{"formula": "YHf3N3", "sg": "R3m", "xc": "DFT (r2SCAN)", "ρ_calc [g/cm³]": 11.25, "formation energy ΔEcp relative to the most competing phases [meV atom⁻¹]": 34, "cohesive energy (E_coh) [eV atom⁻¹]": 7.05, "DOS(EF) [per eV per atom]": 0.35}
{"formula": "FePdSi", "sg": "Pnma", "xc": "DFT (r2SCAN)", "heat of formation [eV atom⁻¹]": -0.35}
{"formula": "Rb2Ba5MgFe4W2O19", "sg": "P6_3mc", "xc": "r2SCANh", "ρ_calc [g/cm³]": 6.11, "formation energy ΔEcp relative to the most competing phases [meV atom⁻¹]": 32}
{"formula": "akimotoite (MgSiO3)", "case": "(0001) surface", "xc": "DFT (r2SCAN)", "γ_surf [J/m²]": 1.22}